Computed values

Calculations on solid Ga(C11H13N2O)(Me)2 (C11H13N2O has SMILES CC([O-])=CC(C)=NCc1ccccn1) (molecular crystal, space group Pnma, 4 formula units per primitive cell, hypothetical packing copied from the Al analogue) with r²SCAN+rVV10//rev-vdW-DF2 (remark: the same calculation in rev-vdW-DF2 missed its lab check on differences between like compounds) yield a vibrationless sublimation energy Δ_subE at 0 K of 115.4 kJ/mol and a latent heat of sublimation at 298 K, estimated by subtracting 2RT from the static energy of 110.4 kJ/mol. With PBE0-D4//rev-vdW-DF2, we obtain for solid Si3O2Cl8 (SMILES Cl[Si](Cl)(Cl)O[Si](Cl)(Cl)O[Si](Cl)(Cl)Cl) (molecular crystal, space group Pnma, Z = 4) (remark: the same calculation in rev-vdW-DF2 missed its lab check on differences between like compounds) a vibrationless sublimation energy Δ_subE at 0 K of 102.8 kJ/mol, an enthalpy of sublimation at 298 K of 97.9 kJ/mol and a D4 dispersion contribution to the static sublimation energy of 116.2 kJ/mol.